First-principles data

B3LYP-D4/C-PCM with no outer waters gives the aqueous species Pd(C2H7NO)2²⁺ (square planar, singlet, ligand bound by 2 alcohol OH and 2 amine N, protonated at coordinated alcohol O ×2; ligand, in any protonation state: ethanolamine) a largest harmonic vibrational wave number ν̃ of 3735 cm-1.
B3LYP-D4/C-PCM with no outer waters gives [WF2(OH)3(H2O)]⁻ in aqueous solution (octahedral, S = 1) a largest harmonic vibrational wave number ν̃ of 3820 cm-1.
B3LYP-D4/C-PCM with no outer waters predicts that the aqueous species Ru(HO2)2(H2O)4²⁺ (octahedral, triplet, ligand bound by 2 O, protonated at O ×2; ligand, in any protonation state: peroxide) (remark: a ligand is largely a radical, so the oxidation state is only formal) has a largest harmonic vibrational wave number ν̃ of 3787 cm-1.
B3LYP-D4/C-PCM with no outer waters gives the aqueous species TiO(C2H6O2)(H2O)3²⁺ (distorted octahedral, singlet, ligand bound by 2 alcohol OH, protonated at coordinated alcohol O ×2; ligand, in any protonation state: ethylene glycol) a largest harmonic vibrational wave number ν̃ of 3808 cm-1.
B3LYP-D4/C-PCM with no outer waters predicts that Bi(C6H6O7)(H2O)5⁺ (aq) (distorted dodecahedral, singlet, ligand bound by 1 alcohol OH and 2 carboxyl O, protonated at carboxyl O and coordinated alcohol O; ligand, in any protonation state: citrate) has a largest harmonic vibrational wave number ν̃ of 3828 cm-1.
B3LYP-D4/C-PCM with no outer waters gives the Cu(C10H13N2O8)(H2O)²⁻ ion in water solution (distorted tetrahedral, singlet, ligand bound by 1 amine N and 2 carboxyl O, protonated at amine N; ligand, in any protonation state: ethylenediaminetetraacetate) a largest harmonic vibrational wave number ν̃ of 3384 cm-1.
B3LYP-D4/C-PCM with no outer waters predicts that Hf(H3SiO4)(OH)2(H2O)3⁺ (aq) (distorted octahedral, singlet, ligand bound by 1 O, protonated at O ×3; ligand, in any protonation state: silicate) has a largest harmonic vibrational wave number ν̃ of 3851 cm-1.
B3LYP-D4/C-PCM with no outer waters gives aqueous [GeF(H2O)2]⁺ (trigonal pyramidal, singlet) a largest harmonic vibrational wave number ν̃ of 3764 cm-1.
B3LYP-D4/C-PCM with no outer waters gives Ti(C6H6O7)(OH)(H2O)2⁺ (aq) (distorted octahedral, singlet, ligand bound by 1 alcohol O and 2 carboxyl O, protonated at carboxyl O ×2; ligand, in any protonation state: citrate) a largest harmonic vibrational wave number ν̃ of 3812 cm-1.
B3LYP-D4/C-PCM with no outer waters predicts that the aqueous species Fe(C3H4N2)2(H2O)4²⁺ (octahedral, quintet, ligand bound by 2 ring N, protonated at ring N ×2; ligand, in any protonation state: imidazole) has a largest harmonic vibrational wave number ν̃ of 3839 cm-1.
B3LYP-D4/C-PCM with no outer waters gives [Cr(C6H4O2)2(H2O)2]⁻ in aqueous solution (octahedral, quartet, ligand bound by 4 phenolic O; ligand, in any protonation state: catecholate) a largest harmonic vibrational wave number ν̃ of 3816 cm-1.